[r²SCAN] Cl substituting for Ru at the metastable form of the coincidence interface of RuAl(110) with O-terminated α-quartz SiO2(0001), substitutional solute on the Ru sublattice at 1.0 Å from the interfacial plane, 1.26 nm² per solute, 10:6 supercell matching, rotation 0°, in-plane strain in SiO2 of 1.1% and -1% (remark: not checked against measurements; an idealized interface, with no sites tried inside the SiO2; the partner has distorted; the clean interface may be only metastable; a lower, rearranged form isn't counted; the host has moments that may be an artifact; the interface was relaxed in a higher electronic state; the solute relaxes over 1 Å off that site): segregation energy from a substitutional site in bulk RuAl (negative if bound) = -4.05 eV
[r²SCAN] W substituting for Al at the Σ5 (310)[001] symmetric tilt grain boundary in RuAl with the CsCl structure, substitutional at the most open Al site, one solute per 0.84 nm² (remark: not checked against measurements): segregation energy from a substitutional site in bulk RuAl (negative if bound) = 1.05 eV
[r²SCAN] Mn_Ru substitutional defect at the coincidence-site interface of RuAl(110) and TiN(111) with Ti termination of TiN, on the most strongly compressed Ru site, 1.64 nm²/solute, 13:21 matched surface cells, rotated 11.3°, TiN strained by 1.7%/-1.2% (remark: not checked against measurements; an idealized interface, with no sites tried inside the TiN): segregation energy from a substitutional site in bulk RuAl (negative if bound) = 0.25 eV